Calculated properties

crystal & space group & functional & remark & formation energy from the elements [eV/atom] \\
\hline
CoMn$_2$Cr & Fm-3m, No. 225 & GGA-PBEsol & doubtful & 0.0 \\
ZrNb2MoB4 & R-3m & PET-OMAD-S (machine-learned potential) & - & -0.5 \\
AlGa$_3$Zn$_2$O$_8$ & R-3m, No. 166 & GGA-PBEsol & - & -2.1 \\
CdAg$_2$CsF$_5$ & Immm, No. 71 & GGA-PBEsol & - & -1.7 \\
Ni$_3$Fe$_3$Cu & R3m, No. 160 & SevenNet-0 (machine-learned potential) & - & 0.0 \\
GaB$_5$N$_3$Sb$_3$ & Cm, No. 8 & PET-OMAD-S (machine-learned potential) & - & 0.0 \\
V3RhGaTe8 & R3m & SevenNet-0 (machine-learned potential) & - & -0.4 \\
Pd$_4$TiMg & Cmmm, No. 65 & r²SCAN & - & -0.6 \\
TiMn$_2$ZnO$_6$ & R3, No. 146 & LDA & doubtful: it includes the strain energy of another functional's geometry & -2.5 \\
Zn$_2$Pd$_2$Ba$_3$ & Immm, No. 71 & PET-OMat-S (machine-learned potential) & - & -0.4 \\
MgCuRbS$_2$ & Cmme, No. 67 & GGA-PBEsol & - & -1.0 \\
CuAg$_2$Co$_2$ & R3m, No. 160 & GGA-PBEsol & - & 0.4 \\
Cu$_3$LaP$_2$ & P-3m1, No. 164 & GGA-PBEsol & - & -0.6 \\
ZnAg$_4$Hf & F-43m, No. 216 & GGA-PBEsol & - & 0.1 \\
Cu$_3$V & Fm-3m, No. 225 & MS2 & doubtful: it includes the strain energy of another functional's geometry & 0.1 \\
NiCo$_5$ & Cmmm, No. 65 & OFR2 & doubtful: it includes the strain energy of another functional's geometry & 0.0 \\
Ni$_5$Sc$_4$Y & P4/mmm, No. 123 & vdW-DF2 & doubtful: it includes the strain energy of another functional's geometry & -0.6 \\
Ta2MoS2Se4 & P3m1 & r2SCAN+D3(BJ) & - & -0.9 \\
Tl$_2$HCl & P4/mmm, No. 123 & RPA@r2SCAN & doubtful: it includes the strain energy of another functional's geometry & -0.2 \\
PbMg$_2$O$_4$ & C2/m, No. 12 & TPSS & - & -1.9 \\
CdTa$_8$ & I4/mmm, No. 139 & PET-OMAD-S (machine-learned potential) & - & 0.1 \\
AuPd$_5$Sb & P4/mmm, No. 123 & HSE06 & doubtful: it includes the strain energy of another functional's geometry & -0.4 \\
Al$_2$GaIn$_5$N$_4$As$_4$ & Pm, No. 6 & r²SCAN & - & -0.3 \\
BaHOBr & P6$_3$mc, No. 186 & MACE-MPA-0 (machine-learned potential) & - & -2.2 \\
ZnTl$_2$F$_4$ & I4/mmm, No. 139 & WC & doubtful: it includes the strain energy of another functional's geometry & -1.9 \\
Rb$_2$K$_2$ZnBi$_2$ & R-3m, #166 & PET-OMat-S (machine-learned potential) & - & -0.3 \\
InHF$_2$ & P6$_3$/mmc, No. 194 & r²SCAN & - & -1.7 \\
Sn$_4$Al$_2$Sr$_3$ & C2/m, No. 12 & PET-OMat-S (machine-learned potential) & - & -0.5 \\
CdMgSe$_2$ & I-42d, No. 122 & HSE06 & - & -1.1 \\
Cu$_6$PdGe & P-6m2, No. 187 & MS1 & - & -0.1 \\
GeIn$_2$Te$_4$ & I-4, No. 82 & GGA-PBEsol & - & -0.1 \\
SnBa & P6$_3$/mmc, No. 194 & TPSS & doubtful: it includes the strain energy of another functional's geometry & -0.6 \\